Computed values

Q: What does r2SCAN give for Hg1 In4 P4 Se1 (R3m, no. 160)?
A: The lattice constant a is 4.196 Å, the lattice constant c is 51.93 Å, the density is 5.428 g/cm³ and the mean distance to the nearest neighbour is 2.545 Å.

Q: What does LDA give for Al1 P1 S4 (I-4, no. 82) (+1.5% biaxial strain parallel to (001), zero out-of-plane strain)?
A: The energy relative to the unstrained cell is 1.685 meV/atom and the mean in-plane stress, positive in tension is 0.824 GPa.

Q: What does r²SCAN+rVV10 give for Sr2SnPbBr8 (strontium tin lead bromide) (C2/m, no. 12)?
A: The mean electron mass is 0.69 electron masses.

Q: What does r2SCAN give for Ti3Mo2Al intermetallic (P4/mmm, no. 123)?
A: The resistivity from phonons at 300 K (in the basal plane) is 21.69 μΩ cm, the resistivity from phonons at 300 K (along c) is 108.0 μΩ cm, the electron-phonon coupling constant λ is 0.781 and the electrons' mean free path at 300 K is 3.238 nm.

Q: What does r2SCAN give for Bi2 S1 Sb1 (R-3m, no. 166)?
A: The bulk modulus is 61 GPa.

Q: What does PBEsol give for Rb3K2AgBi2 intermetallic (R-3m, no. 166)?
A: The volume is 40.1 Å³ per atom.

Task: estimate the r2SCAN result for K2InI5 (C2).
Answer: hole mass (harmonic mean over directions) 1.954 m_e

Q: What does PBEsol give for Br6 Ca1 In1 Na1 Sr1 (R3, no. 146)?
A: The energy of formation is -1.79 eV per atom.

Q: What does r2SCAN give for Cu2TlAlSe2S2 (P1) (remark: doubtful: the gap is so narrow that the bands may be inverted)?
A: The mean electron mass is 0.08 electron masses.

Task: estimate the r²SCAN+D3(BJ)-ATM result for Cd1 Mg2 S2 Se2 Zn1 (Amm2, no. 38).
Answer: mean electron mass 0.20 electron masses

Q: What does SevenNet-0 (machine-learned potential) give for CsLaPbF6 (cesium lanthanum lead fluoride) (P3, no. 143)?
A: The bulk modulus is 39 GPa.

Q: What does DD-r²SCANH give for In4AlGaN6 (indium aluminum gallium nitride) (Pm, no. 6) (uniaxially strained by +2% along [100])?
A: The calculated band gap is 1.35 eV.

Task: estimate the LDA result for C2 N1 O3 Y6 (C2/m, no. 12) (under an applied pressure of 6 GPa).
Answer: density of states within about 0.4 eV of the Fermi level 0.134 states/eV per atom

Q: What does PET-OMAD-S (machine-learned potential) give for BeHg3S4 (beryllium mercury sulfide) (I-42m, no. 121) (under biaxial strain of +0.5% in the (001) plane)?
A: The energy relative to the unstrained cell is 0.218 meV/atom and the mean in-plane stress, positive in tension is 0.320 GPa.

Task: estimate the PBEsol result for H6 Ir1 K1 Na1 Rb1 (F-43m, no. 216).
Answer: volume 14.3 Å³ per atom

Q: What does CHGNet 0.3.0 (machine-learned potential) give for stannite-type Cu2MnSnSe4 (under biaxial strain of +1% in the (001) plane)?
A: The lowest optical phonon at the zone centre (negative if imaginary) is 26.74 cm⁻¹.